crystal  symmetry  case  method  result
K3Nb2BiO9  P-3m1  S substituting for O (next to 2 Nb), 1 in 18  r²SCAN  lattice constant a 5.801 Å; lattice constant c 7.114 Å; mean distance from the doped site to its 2 nearest neighbours 2.390 Å; change in volume per atom 4.572 %
HPbOI  Pnma  (010) surface, 6.3 Å thick  sX-LDA  theoretical band gap 3.4 eV
Ba2Mg6Ge3  P-62m  -  GGA-PBEsol  energy of formation -0.4 eV/atom
GaF3  Cmcm  neutral V_F (site 4 of 4), 24-atom supercell, Ga-rich conditions  r²SCAN  defect formation energy 2.0 eV
Cu3VS3Se  R3m  Cl_S, substitution level 1/12  r²SCAN  theoretical widest gap near the Fermi level 0.426 eV; theoretical gap between filled and empty levels 0.426 eV
Ce6Ge3Br4Cl2  C2/m  -  r²SCAN+D3(BJ)  energy of formation -1.7 eV/atom
K2MnI5  I4mm  (100) surface, 8.3 Å thick  GGA-PBEsol  largest spin moment on one atom 3.768 μB
ordered FeGe0.5Si0.5  P4/mmm  -  mTASK  density of states within about 0.2 eV of the Fermi level 0.160 states/eV per atom
Hf3Nb3CoSb2  P-62m  -  r²SCAN  energy of formation -0.3 eV/atom
Ti2Cr2C3  R-3m  (10-11) surface, 5.1 Å film  GGA-PBEsol  work function 4.7 eV
Cd2Zn4S3Se3  Pm  Sb_Se (site 2 of 3), substitution level 1/6  r²SCAN+D3(BJ)  substitution energy 2.6 eV
Mn2FeGe3  Cmmm  -  DFT-LDA  density of states within about 0.4 eV of the Fermi level 0.679 states/eV per atom; spin polarisation near the Fermi level -11.25 %; largest spin moment on one atom 1.876 μB